crystal	space group	case	functional	principal ¹³C hyperfine value (smallest in size) [MHz]	principal ¹³C hyperfine value (middle in size) [MHz]	principal ¹³C hyperfine value (largest in size) [MHz]	core-polarization part of the isotropic ¹³C hyperfine coupling [MHz]
4H-SiC	P63mc	B on C's site next to O on C's site, 4H polytype, charge 0, spin 1/2, on the hexagonal site of C and the quasi-cubic site of C, about Cs symmetry, nucleus: C with 4 Si at 1.87 to 1.88 Å, 1.87 Å from the atom with the most spin	DFT-HSE06	3.59	3.73	14.1	-1.98